Task: estimate the HSE result for orthorhombic Pt6TaV [Cmmm, no. 65].
Answer: ΔH_mix relative to VPt3 (I4/mmm) and TaPt3 (I4/mmm) 3.281 meV per atom, ν (Hill average) 0.306, longitudinal sound velocity v_l (polycrystalline) 4.710 km/s, transverse elastic wave velocity in the polycrystal 2.488 km/s and Debye temperature (elastic) 334.7 K